Calculated properties

Q: What does harmonic transition-state theory on r²SCAN+rVV10//rev-vdW-DF2 give for the reaction IrCp(CO)2* → IrCp(CO)* + CO* on Ir(111) precovered with 1.9 (Cp) per nm² (1.61 nm² cell) (remark: the same calculation in rev-vdW-DF2 missed its lab check on clean surfaces' barriers; the layer has a lower arrangement that the search missed; may be too fast, as any rise to the separated fragments isn't counted)?
A: The log10 of the reactive sticking coefficient at 300 °C, neglecting site blocking by the layer is 0.0.

Task: estimate the ωB97M-V/SMD//B3LYP-D4 result for the aqueous cleavage of the Si-O bond of Si(OH)3-OB(OH)3⁻ (a cluster model of borosilicate glass) by water (helped by NH3) (3 further explicit waters, etchant at 1 mol/L, associative path) (remark: this method missed its lab check; in ωB97M-V/SMD it lies below a neighboring minimum, so is no barrier from that side).
Answer: free energy of the hydrogen-transfer transition state TS2 with respect to the isolated reactants at 25 °C 54.8 kJ/mol